Calculated properties

With RPBE ΔSCF on r2SCAN+rVV10 geometries, we obtain for a surface Mo atom (bonded to 10 Mo, and to F and C of the adsorbate; level with the adsorbate-free surface's top heavy atom) beside intact adsorbed hexafluorobutadiene on clean (110) surface of molybdenum (surface coverage 0.89 nm⁻²) (remark: its lab check passed, but had no case like this; at best metastable, as a reacted form is lower) a Mo 3d5/2 core-level binding energy relative to E_F (calibrated against one experimental peak) of 227.81 eV and a ΔBE(Mo 3d5/2) vs. the substrate peak of -0.09 eV.
Calculations on a surface Ru atom (bonded to 2 H and 9 Ru; 1.2 Å below the adsorbate-free surface's top heavy atom) beside intact adsorbed H2 on Ru(0001), with a quarter layer of O in hcp hollows (2×2) (coverage 0.99 per nm²) with r2SCAN+rVV10 (remark: partly dissociated, with a bond stretched by over 18%) yield a length of the Ru–H bond of 1.75 Å, a min. Ru-Ru bond distance of 2.60 Å and a maximum bond distance r_max(Ru–Ru) of 2.72 Å.
With transition-state theory on HSE06-D3(BJ)//r2SCAN+rVV10, we obtain for the reaction O-[C3H9Si]* + HfCl4 → O-HfCl3* + [C3H9Si]Cl at a full inhibitor layer of (dimethylamino)trimethylsilane (bound by SiMe3(NMe2) + H* → SiC3H9* + C2H7N; 3.4 per nm²), less one molecule per cell, on amorphous InGaZnO4 with 6.9 OH per 100 Å² of surface (A = 1.16 nm², P = 10 Pa) (remark: not checked against measurements; one patch of a glass that a learned potential made; the slab has a lower form; with estimated vibrations) a log10 k_fwd (k_fwd in s⁻¹, adsorbed reactant) at 250 °C of 0.6.
Calculations on the reaction HfCl4 → HfCl3* + Cl* on hydroxylated hexagonal La2O3(0001), with 10.0 OH per nm² (1.20 nm² cell, gas at 10 Pa) with transition-state theory on r2SCAN+rVV10 (remark: this method missed its lab check on sticking probabilities; includes a rearrangement of the surface; other bonds change too; the product can fall back, so it assumes a further step that takes 1 s; the slab has a lower form; the surface has many forms, and lower ones may exist) yield a log10 of the net rate per site in s⁻¹ at 150 °C, ignoring competing reactions of 3.3, a log10 of the net rate per site in s⁻¹ at 250 °C, ignoring competing reactions of 3.0, a log10 of the net rate per site in s⁻¹ at 350 °C, ignoring competing reactions of 2.7 and a log10 of the net rate per site in s⁻¹ at 450 °C, ignoring competing reactions of 2.5.